Au₆GeSO₈ [I4₁/amd]
functional: MACE-MPA-0 (machine-learned potential)
enthalpy of formation: -0.6 eV atom⁻¹

ScNbZn₄ [F-43m]
functional: r2SCAN
crystal density: 7.056 g cm⁻³
mean distance to the closest neighbouring atom: 2.691 Å
unit-cell edge length a: 7.218 Å
mean bond length between the Sc site and its 16 nearest neighbours: 3.026 Å

HfVSn₂S₈ [P3m1], (0001) in-plane biaxial strain of +0.5%
functional: r2SCAN+D3(BJ)
N(E) within ~0.4 eV of E_F: 0.231 states/eV per atom
spin polarization ratio near the Fermi energy: 86.75 %
largest single-site spin moment (m_max): 1.359 μ_B
energy relative to the unstrained structure: 0.453 meV per atom
mean biaxial stress (tension positive): 0.643 GPa

HfMoS3Te [P3m1], on the lattice of HfZrS3Te
functional: HSE06
calculated bandgap energy: 0.0 eV